Computed values

2H-barium nickelate, under biaxial strain of -2% in the (0001) plane
functional: HSE06
remark: doubtful
hole effective mass m_h* harmonically averaged over directions: 3.362 m₀

Zn2STe in I-42d
functional: r²SCAN
hole effective mass m_h* harmonically averaged over directions: 0.359 m₀

C3Br6 in P-1
functional: HSE06+D3(BJ)
remark: doubtful
hole effective mass m_h* harmonically averaged over directions: 2.045 m₀

Sr2HfPtO6 in Fm-3m
functional: WC
remark: doubtful
hole effective mass m_h* harmonically averaged over directions: 1.605 m₀

Hf3Si5C8 in P3m1
functional: PBEsol
hole effective mass m_h* harmonically averaged over directions: 0.802 m₀

Mg2HgBeTe4 in P3m1
functional: LDA (VWN)
hole effective mass m_h* harmonically averaged over directions: 0.204 m₀

Pb3MgS4 in P4/mmm, +3% biaxial strain in the (001) plane, other dimensions held
functional: PBEsol
hole effective mass m_h* harmonically averaged over directions: 0.122 m₀
strain energy per atom: 19.54 meV/atom
average in-plane normal stress (+ tensile, − compressive): 4.008 GPa

NaSrPbNbO6 in F-43m
functional: HSE06
remark: doubtful
hole effective mass m_h* harmonically averaged over directions: 1.409 m₀

K2HgGeSe4 in I-42m
functional: HLE16
remark: doubtful
hole effective mass m_h* harmonically averaged over directions: 1.841 m₀

C6N6Se3 in P21, at 2 GPa
functional: r2SCAN+D3(BJ)
hole effective mass m_h* harmonically averaged over directions: 1.299 m₀

SrAt2 (strontium astatide) in P-3m1
functional: rev-vdW-DF2
hole effective mass m_h* harmonically averaged over directions: 0.514 m₀
VRH shear modulus G: 5.77 GPa
VRH Young's modulus: 14.79 GPa
C11: 22.37 GPa
C12: 6.49 GPa

LiScRhSb in F-43m
functional: AM05
hole effective mass m_h* harmonically averaged over directions: 0.377 m₀
VRH shear modulus G: 62.85 GPa
VRH Young's modulus: 160.1 GPa
C11: 169.6 GPa
C12: 92.20 GPa

C26H18N4Ni in Cmc21, P = 4.5 GPa
functional: TM
hole effective mass m_h* harmonically averaged over directions: 1.979 m₀

α-B2O3 in P3121, +1.5% uniaxial strain along [0001]
functional: LDA
remark: doubtful
hole effective mass m_h* harmonically averaged over directions: 3.392 m₀

Na2SiMoN4 in I-4, under biaxial strain of +4.5% in the (001) plane
functional: AM05
remark: doubtful
hole effective mass m_h* harmonically averaged over directions: 1.771 m₀

C6H12Bi2O8 in P-1
functional: r2SCAN+D3(BJ)
hole effective mass m_h* harmonically averaged over directions: 2.645 m₀

ordered Al0.5Ga0.5PTe2Se2 in P1, uniaxial [100] strain of +1%, laterally clamped
functional: GLLB-SC
remark: doubtful
hole effective mass m_h* harmonically averaged over directions: 0.794 m₀

K2AgAuSe2 in C2/m, on the lattice of K2AgAuS2
functional: PBEsol
hole effective mass m_h* harmonically averaged over directions: 0.663 m₀
VRH shear modulus G: 10.04 GPa
VRH Young's modulus: 26.90 GPa
Poisson's ratio from the Hill-averaged bulk and shear moduli: 0.339
longitudinal wave velocity of the polycrystalline aggregate: 2.688 km/s

CO2 (carbon dioxide) in P42/mnm, P = 1 GPa
functional: rVV10
remark: doubtful: two programs disagree under rVV10
hole effective mass m_h* harmonically averaged over directions: 2.652 m₀

Cs3NbO4 in Imm2, +1.5% biaxial strain parallel to (001), zero out-of-plane strain
functional: PBEsol
remark: doubtful
hole effective mass m_h* harmonically averaged over directions: 5.769 m₀

MgCdSe2 in P-4m2, on the lattice of MgCdS2
functional: GLLB-SC
hole effective mass m_h* harmonically averaged over directions: 0.475 m₀

K2SrCdSb2 in P-4m2, at the lattice parameters of Rb2SrCdSb2
functional: r²SCAN
remark: doubtful
hole effective mass m_h* harmonically averaged over directions: 0.402 m₀

ordered Cd0.125Mg0.875S0.75Se0.25 in P3m1
functional: PBEsol
hole effective mass m_h* harmonically averaged over directions: 0.631 m₀

LiNbO2 in P63/mmc, +1.5% uniaxial strain along [1-100]
functional: r²SCAN
hole effective mass m_h* harmonically averaged over directions: 0.643 m₀
strain energy per atom: 2.522 meV/atom
uniaxial stress σ (positive in tension): 5.967 GPa